{"compound": "Cs3RbSb2F10", "space_group": "No. 38", "method": "LDA", "Rb2SbF5–Cs2SbF5 mixing energy (Cmcm endmembers as reference) [meV/atom]": -0.532}